Simulation summary

Formula, Space group, Functional, Result
Li8InO6, R-3, r²SCAN, interband part of Im ε(ω) at a photon energy of 3 eV 0.41; interband part of Im ε(ω) at a photon energy of 5 eV 0.00
Sr2Ir2AlSi, P4mm, r²SCAN, interband part of Im ε(ω) at a photon energy of 0.5 eV 1.4; interband part of Im ε(ω) at a photon energy of 0.75 eV 4.4; interband part of Im ε(ω) at a photon energy of 1 eV 32; interband part of Im ε(ω) at a photon energy of 1.25 eV 26; interband part of Im ε(ω) at a photon energy of 1.5 eV 18; interband part of Im ε(ω) at a photon energy of 2 eV 12
Ti4Fe3Co2, P-3m1, r²SCAN, interband part of Im ε(ω) at a photon energy of 3 eV 22; interband part of Im ε(ω) at a photon energy of 5 eV 9.7
Sr2CaRh2, Immm, r²SCAN, interband part of Im ε(ω) at a photon energy of 3 eV 13; interband part of Im ε(ω) at a photon energy of 5 eV 3.5
Lu3SnC, Pm-3m, r²SCAN, interband part of Im ε(ω) at a photon energy of 0.5 eV 0.59; interband part of Im ε(ω) at a photon energy of 0.75 eV 3.1; interband part of Im ε(ω) at a photon energy of 1 eV 7.0; interband part of Im ε(ω) at a photon energy of 1.25 eV 15; interband part of Im ε(ω) at a photon energy of 1.5 eV 15; interband part of Im ε(ω) at a photon energy of 2 eV 15
Sr5Al2Sn5, C2/m, r²SCAN, interband part of Im ε(ω) at a photon energy of 3 eV 10; interband part of Im ε(ω) at a photon energy of 5 eV 5.4
La7Rh3, P63mc, r²SCAN, interband part of Im ε(ω) at a photon energy of 0.5 eV 105; interband part of Im ε(ω) at a photon energy of 0.75 eV 61; interband part of Im ε(ω) at a photon energy of 1 eV 47; interband part of Im ε(ω) at a photon energy of 1.25 eV 35; interband part of Im ε(ω) at a photon energy of 1.5 eV 28; interband part of Im ε(ω) at a photon energy of 2 eV 19
ScMgPt2Al2, P-3m1, r²SCAN, interband part of Im ε(ω) at a photon energy of 3 eV 9.7; interband part of Im ε(ω) at a photon energy of 5 eV 7.6
Ti5TaSn2, I4/mmm, r²SCAN, interband part of Im ε(ω) at a photon energy of 0.5 eV 56; interband part of Im ε(ω) at a photon energy of 0.75 eV 41; interband part of Im ε(ω) at a photon energy of 1 eV 32; interband part of Im ε(ω) at a photon energy of 1.25 eV 31; interband part of Im ε(ω) at a photon energy of 1.5 eV 23; interband part of Im ε(ω) at a photon energy of 2 eV 21
Sc2Mg, Cmcm, r²SCAN, interband part of Im ε(ω) at a photon energy of 0.5 eV 47; interband part of Im ε(ω) at a photon energy of 0.75 eV 35; interband part of Im ε(ω) at a photon energy of 1 eV 34; interband part of Im ε(ω) at a photon energy of 1.25 eV 28; interband part of Im ε(ω) at a photon energy of 1.5 eV 24; interband part of Im ε(ω) at a photon energy of 2 eV 19
NbVRh, Imma, r²SCAN, interband part of Im ε(ω) at a photon energy of 0.5 eV 111; interband part of Im ε(ω) at a photon energy of 0.75 eV 60; interband part of Im ε(ω) at a photon energy of 1 eV 49; interband part of Im ε(ω) at a photon energy of 1.25 eV 43; interband part of Im ε(ω) at a photon energy of 1.5 eV 43; interband part of Im ε(ω) at a photon energy of 2 eV 34
LaSc2Cu, P4/mmm, r²SCAN, interband part of Im ε(ω) at a photon energy of 3 eV 6.5; interband part of Im ε(ω) at a photon energy of 5 eV 7.0